Na4H2O2BrCl (Pm) by DFT (LDA) => electron band mass 0.36 m_0